Computed values

a (110)-oriented GeV₄Se₈ surface [I-4m2, #119] (outermost layer 2 Se, subsurface 2 Se and 2 V) was studied in r2SCAN meta-GGA, where its work function equals 5.09 eV.
a (10-10)-oriented Y₆RhSb₂ surface [P-62m, #189] (outermost layer Y, subsurface Sb) was studied in r2SCAN+rVV10, where its work function equals 3.20 eV.
a (110)-oriented γ′-tetracobalt nitride surface (outermost layer Co₂N, subsurface 2 Co) was studied in r2SCAN meta-GGA, where its work function equals 4.51 eV.
Within r2SCAN meta-GGA, a (10-10)-oriented LaYAg₂Sn₂ surface [P3m1, #156] (outermost layer Sn (out of AgSn), subsurface LaY) is found to have a work function of 4.35 eV.
The (0001) surface of Zr5AgSn3 [P63/mcm] (ending in Zr2Ag over Zr3Sn3) was studied in r2SCAN meta-GGA, where its work function equals 3.11 eV.
Within r2SCAN meta-GGA, a (10-11)-oriented ZrCo₃B₂ surface [P6/mmm, #191] (outermost layer a half-occupied layer of Co, subsurface B) is found to have a work function of 4.60 eV.
a (101)-oriented YPtGa surface [Pnma, #62] (outermost layer YPt, subsurface Y) was studied in r2SCAN meta-GGA, where its work function equals 3.24 eV.
a (001)-oriented NdPd₂Si₂ surface [I4/mmm, #139] (outermost layer a half-occupied layer of Nd, subsurface Si) was studied in r2SCAN meta-GGA, where its work function equals 2.53 eV.
Within r2SCAN meta-GGA, a (0001)-oriented PdAuBi₂ surface [P-3m1, #164] (outermost layer a half-occupied layer of Au, subsurface Bi) is found to have a work function of 4.56 eV.
Within r2SCAN meta-GGA, the (0001) surface of Tb2Co2I [P63/mmc] (ending in Tb over Co) is found to have a work function of 3.23 eV.
Within r2SCAN meta-GGA, a (110)-oriented CoGa₅ surface [I4/mcm, #140] (outermost layer 2 Ga, subsurface Ga) is found to have a work function of 4.60 eV.
The (001) surface of Sr4Zn3Al [Pmm2] (ending in Sr over Zn, Zn, Sr and Sr) was studied in r2SCAN meta-GGA, where its work function equals 2.18 eV.
a (010)-oriented Cr₄AlB₆ MAB phase surface (outermost layer Cr, subsurface B) was studied in r2SCAN meta-GGA, where its work function equals 4.11 eV.
a (001)-oriented Zr₄Co₃Rh surface [Pm, #6] (outermost layer Co, subsurface Zr) was studied in r2SCAN meta-GGA, where its work function equals 4.11 eV.
a (001)-oriented La₃Y₂ScTe₆ surface [C2/m, #12] (outermost layer Te, subsurface Sc) was studied in r2SCAN+rVV10, where its work function equals 4.17 eV.
Within r2SCAN+rVV10, a (100)-oriented Ba₂Pd₃AuSb₄ surface [P-4m2, #115] (outermost layer BaPd₂Sb₂, subsurface BaPdAuSb₂) is found to have a work function of 3.86 eV.
a (10-10)-oriented YAl₂Ge₂ surface [P-3m1, #164] (outermost layer AlGe, subsurface AlGe) was studied in r2SCAN meta-GGA, where its work function equals 4.63 eV.
The (110) surface of In5Bi2Te [Cm] (ending in half a plane of InBi over InTe) was studied in r2SCAN+rVV10, where its work function equals 4.22 eV.
Within r2SCAN meta-GGA, a (110)-oriented MnAsS surface [Pmn2₁, #31] (outermost layer AsS, subsurface Mn) is found to have a work function of 4.61 eV.
Within r2SCAN meta-GGA, the (130) surface of V3CP [Cmcm] (ending in P over V) is found to have a work function of 4.34 eV.
a (101)-oriented CaNiPt surface [Imma, #74] (outermost layer a half-occupied layer of Ni, subsurface Ca) was studied in r2SCAN meta-GGA, where its work function equals 2.76 eV.
Within r2SCAN meta-GGA, a (011)-oriented Sr₃Al₂Si₂ surface [Immm, #71] (outermost layer Sr, subsurface Sr and Si) is found to have a work function of 2.85 eV.
a (100)-oriented La₄As₃ surface [I-43d, #220] (outermost layer 2 La, subsurface 2 As) was studied in r2SCAN+rVV10, where its work function equals 2.70 eV.
a (100)-oriented Y₅Cu₃ surface [P4/mmm, #123] (outermost layer Y₂Cu₂, subsurface Y₃Cu) was studied in r2SCAN meta-GGA, where its work function equals 3.50 eV.